Crystal & Symmetry & System & Functional & Remark & Base-10 logarithm of the mass-action constant for pair formation at 100 °C (dilute solution, concentrations per host atom) & Base-10 logarithm of the mass-action constant for pair formation at 400 °C (dilute solution, concentrations per host atom) \\
\hline
Cu & No. 225 & pair of substitutional Ti and Cl atoms on the Cu sublattice, 108-site supercell & DFT-r2SCAN & not checked against measurements; only an order of magnitude, with no vibrational entropy & 4.4 & 2.9 \\
Ru & No. 194 & Al_Ru-H_i pair, 96-site supercell & PBEsol on rescaled r²SCAN geometries & not checked against measurements; only an order of magnitude, with no vibrational entropy & 1.7 & 1.4 \\
Al & Fm-3m & Ti-N pair (Ti on Al's site and interstitial N), 108-site supercell & RPBE on rescaled r²SCAN geometries & not checked against measurements; takes r2SCAN's k-mesh correction, which is too large for this functional; the interaction reaches far, so further shells and periodic images may matter; only an order of magnitude, with no vibrational entropy & 2.9 & 2.1 \\
CuAl$_2$ & No. 140 & Ti_Al-H_i pair, θ phase structure, 96-site supercell & DFT-r2SCAN & not checked against measurements; the interaction reaches far, so further shells and periodic images may matter; only an order of magnitude, with no vibrational entropy & 3.4 & 2.5 \\
Mo & No. 229 & interstitial H paired with interstitial N, 108-site supercell & PBEsol on rescaled r²SCAN geometries & not checked against measurements; the interaction reaches far, so further shells and periodic images may matter; only an order of magnitude, with no vibrational entropy & 1.8 & 1.3 \\
Rh & No. 225 & Al_Rh-O_i pair, 108-site supercell & DFT-r2SCAN & not checked against measurements; the interaction reaches far, so further shells and periodic images may matter; only an order of magnitude, with no vibrational entropy & 12.2 & 7.0 \\